DFT (PBEsol) run on Si₈C₇N (P4̄m2, No. 115), well-separated dopants finished: shortest distance between the two N atoms = 4.328 Å